{"formula": "ZnSe", "sg": "R3m", "case": "+2% (0001) biaxial strain, out-of-plane dimension fixed", "xc": "Stillinger-Weber (force field)", "lowest optical-branch frequency at the BZ center (negative for an imaginary mode) [cm⁻¹]": 53.49}
{"formula": "HgBa₂O₂Cl₂", "sg": "C2/m", "case": "constrained to the Sr₂HgO₂Cl₂ lattice", "xc": "r2SCAN", "lowest optical-branch frequency at the BZ center (negative for an imaginary mode) [cm⁻¹]": 76.53, "⟨ε∞⟩": 3.644, "directionally averaged long-wavelength refractive index": 1.909}